According to r2SCAN+rVV10, C9H4OF4 [P1] has an E(VB) − E(VB−1) of 0.29 eV. According to r2SCAN, HfCa6O8 [#225] has an E(VB) − E(VB−1) of 0.00 eV. According to r2SCAN, W2ZnMgN4 [#164] has an E(VB) − E(VB−1) of 0.95 eV. At the r2SCAN+rVV10 level, C10H4I2O3 [P-1] shows an E(VB) − E(VB−1) of 0.08 eV. According to r2SCAN+rVV10, PrHBrCl [#160] has an E(VB) − E(VB−1) of 0.80 eV. At the r2SCAN level, Ga5CuS8 [#5] shows an E(VB) − E(VB−1) of 0.02 eV. According to r2SCAN, GeSi [#164] has an E(VB) − E(VB−1) of 0.00 eV. According to r2SCAN, iridium disulfide [#62] has an E(VB) − E(VB−1) of 0.00 eV. According to r2SCAN+rVV10, TmNd2K3Se6 [#12] has an E(VB) − E(VB−1) of 0.00 eV. According to r2SCAN, Ca3SrN2Br2 [#6] has an E(VB) − E(VB−1) of 0.00 eV. According to r2SCAN, orthorhombic NaClO4 [Cmcm] has an E(VB) − E(VB−1) of 0.00 eV. At the r2SCAN level, aluminum monosulfide [#58] shows an E(VB) − E(VB−1) of 0.93 eV. At the r2SCAN+rVV10 level, C15H11N5O [P-1] shows an E(VB) − E(VB−1) of 0.24 eV. At the r2SCAN level, PbErCuSe3 [Pnma] shows an E(VB) − E(VB−1) of 0.00 eV. At the r2SCAN+rVV10 level, Cs2NbOCl5 [I4mm] shows an E(VB) − E(VB−1) of 0.00 eV. According to r2SCAN, zinc metasilicate ilmenite has an E(VB) − E(VB−1) of 0.00 eV. At the r2SCAN+rVV10 level, Sr5Sb4 [Cmce] shows an E(VB) − E(VB−1) of 0.31 eV. At the r2SCAN level, CaCu2(P2O7)2 [P-1] shows an E(VB) − E(VB−1) of 0.03 eV. At the r2SCAN level, Al2MgB28 [#8] shows an E(VB) − E(VB−1) of 0.33 eV. According to r2SCAN, PdNaPS4 [#140] has an E(VB) − E(VB−1) of 0.44 eV. At the r2SCAN+rVV10 level, C6H17AsN2O5 [#2] shows an E(VB) − E(VB−1) of 0.00 eV. According to r2SCAN+rVV10, CsNaTlBr3 [P21/m] has an E(VB) − E(VB−1) of 0.00 eV. At the r2SCAN level, NpPaMg2O8 [#65] shows an E(VB) − E(VB−1) of 0.58 eV. At the r2SCAN level, ZrInLiS4 [#74] shows an E(VB) − E(VB−1) of 0.00 eV.